First-principles data

Within rev-vdW-DF2, a ZrSSe (Se-Zr-S from the bottom) on ZrSe2 bilayer with the ZrSe2 layer on AbC and the ZrSSe layer on CbA sites (site order bottom to top, uppercase = anion, coherently strained layers) (remark: not checked against measurements; sensitive to the choice of valence shells) is found to have a ΔE vs. AbC AcB stacking of 71.68 meV per unit cell and an interlayer spacing d (between the facing atomic planes) of 3.584 angstrom. a PtSSe (S-Pt-Se from the bottom) on ZrS2 bilayer midway between AbC AcB and AbC BaC stacking (site order bottom to top, uppercase = anion, coherently strained layers) was studied in rev-vdW-DF2 (remark: not checked against measurements; sensitive to the choice of valence shells), where its ΔE vs. AbC AcB stacking equals 19.98 meV per unit cell and its interlayer spacing d (between the facing atomic planes) equals 3.007 angstrom.